DFT results

Crystal & Space group & Case & Functional & Remark & Result \\
\hline
Ru(CH3NC(CH3)NCH2) on the Ru(10-15) surface & - & - & r²SCAN+rVV10//rev-vdW-DF2 & the same calculation in rev-vdW-DF2 missed its lab check & formation energy relative to Ru(s), CH4(g), NH3(g) and H2(g) 3.27 eV \\
amorphous In-Ga-Zn-O (In:Ga:Zn = 3:2:1) & - & O atom (bonded to 3 In and 1 Zn; 3.59 Å from the defect) at interstitial H (charge +1; as a hydroxyl; nearest metals Zn at 2.4 Å, Ga at 2.5 Å, In at 2.6 Å, In at 2.9 Å and Ga at 3.0 Å) & r2SCAN & such values missed their lab check; a learned potential made the glass & ¹⁷O quadrupolar coupling constant C_Q 3.39 MHz; quadrupole asymmetry parameter η 0.26 \\
the second intermediate in the aqueous oxidation of the Si-Si bond of Si(OH)-Si at a corner of a ten-atom cage cut from silicon and capped with H, as on a (111) face (a cluster model of silicon) by H2O2 & - & 3 further explicit waters, etchant at 1 mol/L, multistep oxidation; at this point: adduct & ωB97M-V/SMD//B3LYP-D4 & - & bond order (Wiberg) of the Si–Si linkage to the departing fragment 0.79; intrinsic atomic orbital partial charge on the central silicon atom 0.66 e; IAO partial charge of the leaving silicon atom 0.12 e \\
InGaZnO4 & P2/m & vacancy of In next to a vacancy of O, Ga and Zn ordered in rows, charge 0, spin 1/2, on the In site with 6 O at a mean 2.19 Å and the O site with 3 In and 1 Zn at a mean 2.12 Å, about Cs symmetry & DD-PBE0 on HSE06 geometries & - & summed spin population Σρ(Ga) 0.00 electrons; summed spin population Σρ(In) -0.01 electrons; summed spin population Σρ(O) 1.00 electrons; summed spin population Σρ(Zn) 0.01 electrons \\
amorphous SiO2 surface at a coverage of 4.1 OH per nm² & - & Cl atom (in Cl3Ta; bonded to Ta; accepting an H bond from O; Cl-Ta 2.37 Å) of the adsorbed product of the step O-H* + O-TaCl4* → (O)2TaCl3* + HCl (earlier: TaCl5 binds at O-H and loses Cl as HCl), areal coverage of 0.69 per square nanometer & HSE06 ΔSCF on r²SCAN+rVV10 geometries & not checked against measurements; one small patch, and a learned potential made the glass; the surface is metastable, as it has a lower form; the product may have lower forms & Cl 2p3/2 BE shift (ref. average of the inequivalent Ta-bonded Cl atoms in TaCl5 gas) -1.08 eV \\
3C-SiC & F-43m & Cl on C's site, 3C polytype, charge +2, spin 1/2, about Td symmetry, nucleus: C with 4 Si at 1.88 to 1.89 Å, 5.25 Å from the atom with the most spin, mean of 4 alike & PBEsol on HSE06 geometries & the cell is far too small for this state & isotropic ¹³C hyperfine coupling constant 12.2 MHz; axial component b of the carbon-13 hyperfine tensor (A∥ = a + 2b) 0.02 MHz; local spin population from Voronoi analysis 0.002 electrons \\
Si(100)-(2×1) with every dimer capped by one OH and one H, the OH groups aligned on one side of the row & - & C atom (in a molecule with no bond to the surface; bonded to H and 2 O) of intact adsorbed HCOOH, areal coverage of 0.85 per square nanometer & r²SCAN ΔSCF on r²SCAN+rVV10 geometries & not checked against measurements; at best metastable, as a reacted form is lower; less sure, as electrons probably drifted into a level that the hole pulls down; a charge-transfer final state, so the main line may lie higher & C 1s core-electron binding energy shift (ΔCEBE) from C attached to H and 2 O in gaseous HCOOH -2.95 eV; final-state (screening) part of the C 1s shift (relative to C bonded to H and 2 O in gaseous HCOOH) -3.04 eV \\
clean (110) surface of tungsten & - & C atom (in C3H9Si; bonded to 3 H and Si, and to W of the surface; one of 2 alike) of reacted SiHMe3 (split into C3H9Si (on W) and H (on W)), areal coverage of 0.88 per square nanometer & r²SCAN+rVV10 & other products may be lower & length of the shortest carbon–hydrogen bond 1.09 Å; distance from C to its farthest bonded H neighbor 1.13 Å; d_C-Si 1.92 Å; interatomic distance of the C-W bond (adsorbate to substrate) 2.61 Å; height along the surface normal, measured from the adsorbate-free slab's topmost heavy atom 2.7 Å \\